PBEsol ΔSCF on r2SCAN+rVV10 geometries gives a surface Si atom (bonded to 3 O and N; 1.9 Å below the surface's top heavy atom; one of 4 alike) of α-cristobalite SiO2(101) with 4.9 NH2 per nm² (remark: its lab check passed, but had no case like this; one of several forms of this termination; the surface is metastable, as it has a lower form) a binding energy Eb of the silicon 2p3/2 level with respect to the vacuum level on a scale anchored to one measured peak of 106.62 eV and a Si 2p3/2 binding energy shift relative to the substrate peak of -0.18 eV.
PBEsol ΔSCF on r2SCAN+rVV10 geometries gives a surface Si atom (bonded to 3 Si, and to O of the adsorbate; 0.4 Å below the adsorbate-free surface's top heavy atom) beside reacted CF3COOH (split into C2F3O2 (on Si) and H (on Si)) on clean Si(100)-p(2×2) with buckled dimers (coverage 0.85 per nm²) (remark: other products may be lower) an EB(Si 2p3/2) (adsorbate-free surface E_vac = 0, calibrated to one experimental line) of 104.87 eV and a Si 2p3/2 binding energy shift relative to the substrate peak of 0.53 eV.
RPBE ΔSCF on r2SCAN+rVV10 geometries predicts that a Si atom (in H3NSi3; bonded to H and N, and to 2 Ru of the surface; one of 2 alike) of reacted trisilylamine (split into H6NSi3 (on Ru) and 3 × H (on Ru)) on clean Ru(0001) (coverage 0.99 per nm²) (remark: its lab check passed, but had no case like this; other products may be lower) has a Si 2p3/2 BE (vs. EF, one-point calibration to experiment) of 99.98 eV.
RPBE ΔSCF on r2SCAN+rVV10 geometries predicts that a surface Si atom (bonded to 3 Co and 2 Si, and to F of the adsorbate; 0.1 Å below the adsorbate-free surface's top heavy atom) beside reacted MoF6 (split into F4Mo (on Co and Si) and 2 × F (on Si)) on pristine CoSi₂(111) terminated by a complete Si–Co–Si triple layer (coverage 0.91 per nm²) (remark: its lab check passed, but had no case like this; other products may be lower) has a Si 2p3/2 BE (vs. EF, one-point calibration to experiment) of 100.11 eV and a Si 2p3/2 binding energy shift relative to the substrate peak of 0.61 eV.
HSE06 ΔSCF on r2SCAN+rVV10 geometries gives a surface Si atom (bonded to 4 N; 1.6 Å below the surface's top heavy atom; one of 9 alike) of bare (0001) β-Si₃N₄ (remark: its lab check passed, but had no case like this; the surface is metastable, as it has a lower form) a binding energy Eb of the silicon 2p3/2 level with respect to the vacuum level on a scale anchored to one measured peak of 106.64 eV.
RPBE ΔSCF on r2SCAN+rVV10 geometries predicts that a surface Si atom (bonded to 4 Ni and Si, and to C of the adsorbate; 0.2 Å above the adsorbate-free surface's top heavy atom) beside reacted AlMeCl2 (split into AlCl2 (on Ni and Si) and CH3 (on Si)) on pristine NiSi(010) in the Pnma setting with b as the smallest lattice parameter (coverage 0.89 per nm²) (remark: its lab check passed, but had no case like this; the thin slab distorts; the surface is metastable, as it has a lower form; other products may be lower) has a Si 2p3/2 BE (vs. EF, one-point calibration to experiment) of 99.25 eV and a Si 2p3/2 binding energy shift relative to the substrate peak of -0.43 eV.
PBEsol ΔSCF on r2SCAN+rVV10 geometries predicts that a surface Si atom (bonded to 2 Si, and to O of the adsorbate; 0.6 Å below the adsorbate-free surface's top heavy atom) beside reacted MoO2Cl2 (split into ClMoO2 (on Ge and Si) and Cl (on Si)) on bare Si₀.₅Ge₀.₅(100) in the p(2×2) buckled-dimer reconstruction (coverage 0.82 per nm²) (remark: its lab check passed, but had no case like this; one random arrangement of the alloy; other products may be lower) has an EB(Si 2p3/2) (adsorbate-free surface E_vac = 0, calibrated to one experimental line) of 105.22 eV and a Si 2p3/2 binding energy shift relative to the substrate peak of 0.93 eV.